Q: What does PBEsol on rescaled r2SCAN geometries give for Cl trapped at a vacancy of Rh in RhSi (Pnma) (remark: not checked against measurements)?
A: The log₁₀ c$_{v}$ for 50% Cl trapping at 100 °C (c$_{v}$ in vacancies per host atom) is -51.5, the log₁₀ c$_{v}$ for 50% Cl trapping at 400 °C (c$_{v}$ in vacancies per host atom) is -28.6 and the log₁₀ c$_{v}$ for 50% Cl trapping at 800 °C (c$_{v}$ in vacancies per host atom) is -18.0.

Task: estimate the PBEsol result for the band of the symmetric Ru-C stretch of CH bonded to two C and Ru (one mode per cell) at the reacting site after the step RuCp2 → C10H9Ru* + H* (RuCp2 dissociates at a C-H bond of a ring) on Ru(0001) (clean) (1.0 nm² cell) (remark: not checked against measurements; the product may have lower forms).
Answer: per-cell infrared absorption intensity for light polarized normal to the surface 2.1 km/mol

Task: estimate the r²SCAN result for boron at the gallium position neighboring interstitial lithium in hexagonal GaN (charge +1, Cs symmetry, local vibrational mode: the 4th highest of 9, mostly of atoms other than the defect's Li and B, in a phonon gap).
Answer: fractional contribution to the kinetic energy of the mode from one nitrogen atom located 1.67 Å from the defect boron 0.36, fractional contribution to the kinetic energy of the mode from one nitrogen atom located 1.69 Å from the defect boron 0.30, mode kinetic energy fraction on the defect B 0.07, fractional contribution to the kinetic energy of the mode from one nitrogen atom located 1.58 Å from the defect boron 0.06, fractional contribution to the kinetic energy of the mode from one nitrogen atom located 1.79 Å from the defect boron 0.04 and fractional contribution to the kinetic energy of the mode from one nitrogen atom located 2.04 Å from the defect lithium 0.03

Q: What does r²SCAN give for a Ga atom (bonded to 5 O; 3.10 Å from the defect) at interstitial H (charge -1; as a hydroxyl; nearest metals Ga at 2.3 Å, Ga at 2.5 Å, Ga at 2.7 Å, Ga at 2.8 Å and Ga at 3.0 Å) in amorphous Ga2O3 (remark: such values missed their lab check; a learned potential made the glass; metals trap two of the electrons; includes a lasting rearrangement of the glass)?
A: The gallium-71 quadrupolar coupling C_Q is -11.9 MHz and the electric field gradient asymmetry parameter is 0.61.

Task: estimate the r2SCAN ΔSCF on r2SCAN+rVV10 geometries result for an O atom (bonded to N, and to Zr of the surface) of intact adsorbed N2O on clean ($\bar{1}$11)-oriented monoclinic ZrO$_{2}$ surface (coverage 0.75 per nm²) (remark: its lab check passed, but had no case like this).
Answer: initial-state term of ΔE$_{B}$(O 1s) relative to the substrate line 3.80 eV

Task: estimate the DD-r2SCAN result for titanium at the silicon position neighboring a nitrogen-site vacancy in beta-Si$_{3}$N$_{4}$ (P6$_{3}$/m) (in its lowest form at each charge) (remark: not checked against measurements).
Answer: relaxation volume in charge state +1 with the Fermi level at the valence band maximum 0.7 Å³, trace of the relaxation volume tensor for q = +1, E$_{F}$ at the CBM 3.0 Å³, dE_f/dε_∥ ((001) biaxial strain, tension positive, charge state +1, E$_{F}$ = E$_{VBM}$) 5 meV/%, rate of change of the formation energy with uniaxial-stress tensile strain along [100], q = +1, Fermi energy at the valence band edge, lowest value over orientations -67 meV/% and upper limit over orientations of the formation energy vs. tensile strain slope, uniaxial stress along [100], charge +1, Fermi energy at the valence band edge 60 meV/%

Q: What does r2SCAN with semicore states give for a Ga atom (bonded to 5 O at 1.87 to 2.07 Å) in non-crystalline Ga-Zn oxide of metal composition Ga:Zn = 5:1 (defect-free, quenched sample 4) (remark: such values missed their lab check; a learned potential made the glass)?
A: The gallium-71 quadrupolar coupling C_Q is -22.3 MHz.

Task: estimate the RPBE ΔSCF on r2SCAN+rVV10 geometries result for a Ni atom (in C3NiO3; bonded to 3 C, and to 3 W of the surface) of the adsorbed product of the step Ni(CO)4 → Ni(CO)3* + CO* on W(110) (clean surface) (coverage 0.88 per nm²) (remark: its lab check passed, but had no case like this; its calibration, in a metal, may not carry over; the product may have lower forms; less sure for a transition metal in a compound).
Answer: Ni 2p3/2 core-level binding energy relative to E$_{F}$ (calibrated against one experimental peak) 853.48 eV

Q: What does r2SCAN ΔSCF on r2SCAN+rVV10 geometries give for a surface O atom (bonded to H and 3 Cu; 0.1 Å below the adsorbate-free surface's top heavy atom) beside reacted HF (split into F (on Cu) and H (on O)) on bare Cu2O(111) (coverage 0.81 per nm²) (remark: its lab check passed, but had no case like this; another termination may be more stable; the surface is metastable, as it has a lower form; includes a rearrangement of the slab; other products may be lower)?
A: The O 1s binding energy (referenced to the vacuum level of the adsorbate-free surface, calibrated to one measured line) is 537.92 eV, the ΔE$_{B}$(O 1s) relative to the substrate line is 2.19 eV, the initial-state term of ΔE$_{B}$(O 1s) relative to the substrate line is 1.00 eV and the ΔBE_final(O 1s) vs. substrate peak is 1.19 eV.

Task: estimate the r²SCAN result for a Ga atom (bonded to 4 O; 3.35 Å from the defect) at an O vacancy (charge +2; the missing O was bonded to 2 In and 2 Zn; nearest metals Zn at 1.8 Å, In at 2.3 Å, In at 2.3 Å, Zn at 2.8 Å and Ga at 3.3 Å) in amorphous In-Ga-Zn oxide (In:Ga:Zn = 1:1:2) (remark: such values missed their lab check; a learned potential made the glass; the sign means little, as η is near 1).
Answer: gallium-71 quadrupolar coupling C_Q 19.0 MHz and electric field gradient asymmetry parameter 0.91

Task: estimate the PBEsol result for strontium and zirconium co-doped AlN, hexagonal BN-like polymorph with planarity enforced, 8.33% and 8.33% of cation sites respectively (stress-free, one quasi-random Al40Sr4Zr4N48 cell) (remark: not checked against measurements).
Answer: a 3.419 angstrom and cell length c 4.332 angstrom

Q: What does HSE06 on r2SCAN+rVV10 geometries give for Li-substituted wurtzite ZnO, 4.17% on cation sites, with 2.08% of O sites vacant to compensate (stress-free, one quasi-random Zn46Li2O47 cell, uniform polarization reversal through the layered hexagonal structure)?
A: The theoretical E$_{gap}$ (at the transition state) is 2.55 eV.

Q: What does G0W0@ωB97X-D3(BJ)//ωB97X-D3(BJ) give for gaseous [GaF3]2 (name: gallium trifluoride dimer) (remark: not checked against measurements)?
A: The binding energy of the occupied level numbered 2 from the HOMO, degenerate sets counted once is 15.8 eV, the binding energy of the occupied level numbered 3 from the HOMO, degenerate sets counted once is 16.0 eV, the binding energy of the occupied level numbered 4 from the HOMO, degenerate sets counted once is 16.4 eV, the binding energy of the occupied level numbered 5 from the HOMO, degenerate sets counted once is 16.8 eV, the binding energy of the occupied level numbered 6 from the HOMO, degenerate sets counted once is 17.2 eV and the binding energy of the occupied level numbered 7 from the HOMO, degenerate sets counted once is 18.0 eV.

Task: estimate the optB88-vdW//rev-vdW-DF2 result for the reaction CH2CH* → CH2C* + H* on Al/Cu-terminated η2-CuAl(001) (axes b < c < a) (remark: not checked against measurements).
Answer: ΔE of reaction with adsorbates at infinite separation 0.55 eV

Q: What does PBEsol give for a single Ni adatom on Cu(111) under 3% of biaxial tension (remark: not checked against measurements)?
A: The hopping diffusion barrier E$_{hop}$ along the lowest-barrier direction is 0.058 eV.

Q: What does HSE06 on r2SCAN geometries give for the nearest metal to an H on metal at interstitial H (charge -1) in amorphous InGaZnO$_{4}$ cooled from the melt at 3 K/ps (remark: such values missed their lab check; a learned potential made the glass; some sites include a lasting rearrangement of the glass; most sites probably have a lower form)?
A: The mean abs(C_Q) of ⁶⁷Zn for 16 sites with Zn as that atom is 20.6 MHz, the smallest absolute ⁶⁷Zn quadrupole coupling constant C_Q among 16 sites occupied by Zn is 6.0 MHz, the largest absolute ⁶⁷Zn quadrupole coupling constant C_Q among 16 sites occupied by Zn is 37.5 MHz, the 1σ scatter of absolute ⁶⁷Zn C_Q values over 16 sites occupied by Zn is 10.1 MHz and the site-averaged ⁶⁷Zn quadrupolar coupling magnitude abs(C_Q) over 6 sites bonded to 4 O and 1 H is 20.8 MHz.

Q: What does ωB97M-V/C-PCM//B3LYP-D4 give for the aqueous reaction H2O + Al(OH)2(OAlCl2(H2O))(H2O) → AlCl2(OH)(H2O) + Al(OH)3(H2O) (undissociated molecules at 1 mol/L in pure water, no explicit solvent) (remark: checked against only a few measurements)?
A: The reaction free energy at 25 °C is 46.5 kJ/mol.

Q: What does r²SCAN give for antipolar orthorhombic Pbca Hf$_{0.5}$Zr$_{0.5}$O$_{2}$ with a beryllium cation fraction of 3.12% and a compensating oxygen-vacancy concentration of 1.56% of O sites (clamped to the polar phase's (111) plane at -2% biaxial strain, in its own lowest orientation, one quasi-random Zr16Hf15BeO63 cell) (remark: not checked against measurements)?
A: The pseudocubic short-axis length is 4.999 angstrom, the intermediate pseudocubic lattice parameter is 5.065 angstrom and the longest pseudocubic lattice constant is 5.216 angstrom.

Task: estimate the r2SCAN+rVV10//rev-vdW-DF2 result for the reaction SiH2Cl2* → SiH2Cl* + Cl* on Si-terminated tetragonal WSi2(112) precovered with 18.5 W per nm² (1.24 nm² cell) (remark: the same calculation in rev-vdW-DF2 missed its lab check on clean surfaces' barriers; the surface itself rearranges; an adsorbed state may be short-lived; it may split as it lands; the layer is metastable; only an estimate, as no saddle converged; further bonds break past the saddle).
Answer: activation energy from the adsorbed reactant 0.01 eV

Q: What does r2SCAN+rVV10 give for the reaction O-Ti(C5H5)(NMe2)2* + O3 → O-Ti(NMe2)2(C5H5O3)* (oxidant's insertion; following O-H* + TiCp(NMe2)3 → O-Ti(C5H5)(NMe2)2* + HNMe2; the grafted Ti is bonded to one O of the surface) on OH-terminated α-cristobalite SiO$_{2}$(101), 4.9 single SiOH/nm² (1.63 nm² cell)?
A: The q$_{Bader}$ of the reacting Ti atom at the TS is 2.03 e.

Q: What does r²SCAN give for a Ga atom (neighbours O at 1.91, 1.95, 2.00 and 2.06 Å; H at 1.67 Å; nearest metal Zn at 2.90 Å; 1.67 Å from the defect) at an O vacancy holding two H (charge +2; as one H on metal and a hydroxyl; the missing O was bonded to 1 In, 1 Ga and 1 Zn; nearest metals Zn at 1.9 Å, Ga at 2.1 Å, In at 2.9 Å, Ga at 3.3 Å and Ga at 3.3 Å) in amorphous In-Ga-Zn-O (In:Ga:Zn = 1:2:1) (remark: such values missed their lab check; a learned potential made the glass)?
A: The gallium-71 quadrupolar coupling C_Q is -9.3 MHz and the electric field gradient asymmetry parameter is 0.43.

Task: estimate the PBEsol result for randomly placed interstitial N atoms in IrAl (Pm-3m) (11.8 per 100 lattice sites, begun on the site that a DFT search chose) (remark: the interstitials may not be on their most stable site; many interstitials left their starting site; not fully relaxed).
Answer: typical N–N NN distance 2.85 angstrom, typical nearest-neighbor distance from N to Al 1.86 angstrom, typical nearest-neighbor distance from N to Ir 2.02 angstrom, typical Al–Al NN distance 2.89 angstrom, typical nearest-neighbor distance from Al to Ir 2.50 angstrom and typical Ir–Ir NN distance 2.86 angstrom

Q: What does PBEsol ΔSCF on r2SCAN+rVV10 geometries give for a C atom (bonded to H, 2 C and Hf; one of 5 alike) of intact adsorbed HfCp(NMe2)3 on bare Ge(100) in the p(2×2) buckled-dimer reconstruction (coverage 0.78 per nm²) (remark: its lab check passed, but had no case like this; partly dissociated, with a bond stretched by over 18%; less sure, as electrons probably drifted into a level that the hole pulls down)?
A: The C 1s binding energy (referenced to the vacuum level of the adsorbate-free surface, calibrated to one measured line) is 290.11 eV.

Task: estimate the r2SCAN with half a core hole result for an O atom (neighbours Ga at 1.87 Å (which has 4 O), Ga at 2.06 Å (5 O), In at 2.12 Å (6 O)) in amorphous In-Ga oxide (In:Ga = 1:5) (defect-free, quenched sample 4, 1 eV broadening, energy scale calibrated to ZnO's measured peak) (remark: not checked against measurements; a learned potential made the glass).
Answer: oxygen K-edge photoabsorption cross section at peak 1 of 3 1.26 Mb, σ$_{abs}$ at O K-edge peak 2 of 3 0.76 Mb and maximum cross-section of the 3rd of 3 peaks in the O K-edge absorption spectrum 1.06 Mb

Task: estimate the LDA result for HfSSe(Se-Hf-S)/ZrS$_{2}$ on sliding AbC AcB → AbC BaC, HfSSe on top and its atoms listed from the bottom (sites lettered from the bottom, anions in capitals, strained to a common lattice) (remark: not checked against measurements).
Answer: cell parameter a 3.613 angstrom, change in the electrostatic potential offset (upper vacuum plateau minus lower) -187.2 mV, 2D ferroelectric polarization (half the magnitude of the out-of-plane dipole change per area on switching) 0.829 pC/m, sliding barrier out of AbC AcB stacking 15.85 meV per unit cell, sliding barrier per area out of AbC AcB stacking 1.402 meV/Å^2 and sliding barrier out of AbC BaC stacking 7.73 meV per unit cell

Task: estimate the r²SCAN result for the O atom (of those within 4 Å) whose 1s level changes most at an O vacancy holding two H (charge 0) in amorphous In-Ga-Zn-O (In:Ga:Zn = 4:1:1) (remark: such values missed their lab check; a learned potential made the glass; some sites include a lasting rearrangement of the glass).
Answer: mean absolute nuclear quadrupole coupling constant C_Q of oxygen-17 across 7 sites 3.82 MHz, smallest absolute ¹⁷O NQCC (C_Q) of 7 oxygen sites 2.57 MHz, 7-site maximum of the magnitude of C_Q = eQV_zz/h for O-17 5.83 MHz and 1σ width of the distribution of oxygen-17 quadrupolar coupling (C_Q) magnitudes over 7 sites 1.15 MHz

Q: What does HSE06-D3(BJ)//r2SCAN+rVV10 give for the reaction In(tfac)3* → In vacancy + In(tfac)3(g) (tfac = trifluoroacetylacetonate) at a top In atom (originally bonded to 3 O and 3 F) on fluorinated bixbyite In2O3(111), with 3.4 F per nm² (1.78 nm² cell) (remark: not checked against measurements; a state may be metastable)?
A: The energy cost of releasing the etch product from the surface into the gas phase is 2.87 eV.

Task: estimate the optB86b-vdW result for a bilayer of GaSe-type Ga2SSe (S-Ga-Ga-Se from the bottom) on H-MoTe2 in AbA CaaC stacking (sites lettered from the bottom, anions in capitals, strained to a common lattice) (remark: not checked against measurements).
Answer: theoretical E$_{gap}$ 0.97 eV

Task: estimate the RPBE//rev-vdW-DF2 result for the reaction SiI3OH* → SiI3* + OH* on Mo/Si-terminated tetragonal MoSi2(110).
Answer: activation energy from the adsorbed reactant 1.14 eV and TS energy vs. gas-phase reactant -0.18 eV

Task: estimate the result of a collision-limit estimate on CCSD(T)//PBE0-D3(BJ) for the gas-phase reaction Ta(CF3)F4 → Ta(CF3)F3 + F (remark: not checked against measurements).
Answer: log10(k∞,max/s⁻¹) at 200 °C -46.8, log10(k∞,max/s⁻¹) at 300 °C -35.7 and log10(k∞,max/s⁻¹) at 400 °C -27.8

Q: What does rev-vdW-DF2//r2SCAN+rVV10 give for the reaction GaCH3(g) + H* → GaH(CH3)* (insertion in a surface bond) at a surface N atom on hydrogen-covered InN(000$\bar{1}$) (H on three top atoms in four, 1.30 nm² cell) (remark: not checked against measurements)?
A: The energy of adsorption before reaction, with negative values for bound states is -1.39 eV and the product energy referenced to the separated reactants is -1.09 eV.

Task: estimate the r²SCAN result for B substituted at the Ti position in non-crystalline Ti$_{42}$Si$_{8}$N$_{50}$ (mean over sites) (remark: a learned potential made the glass).
Answer: Bader charge of B 1.99 e, V$_{Bader}$(B) 3.0 Å³, m_B 0 Bohr magnetons and nearest-neighbour distance from B 1.49 angstrom